Calculated properties

We ran DFT-r2SCAN on an In atom (neighbours O at 2.08, 2.09, 2.13, 2.24, 2.38 and 2.64 Å; nearest metal Zn at 2.85 Å; 5.76 Å from the defect) at an O vacancy holding one H (charge 0; as H on metal; the missing O was bonded to 1 In, 1 Ga and 1 Zn; nearest metals Ga at 1.9 Å, Zn at 2.3 Å, In at 2.3 Å, Zn at 2.7 Å and In at 3.2 Å) in amorphous InGaZnO4 of low density (5.24 g/cm³) (remark: not checked against measurements; a learned potential made the glass; it may ionize in a larger cell; this method's Ga and In couplings were 30 to 70% too small in two measured radicals; the isotropic part lacks core polarization; this form is never the stable one in HSE06) and found that its ¹¹⁵In Fermi contact hyperfine coupling is 72.1 MHz, its smallest-magnitude principal value of the ¹¹⁵In hyperfine tensor is 71.4 MHz, its principal value of A(¹¹⁵In) with the second-largest magnitude is 71.6 MHz and its largest-magnitude eigenvalue of the In-115 hyperfine matrix is 73.2 MHz.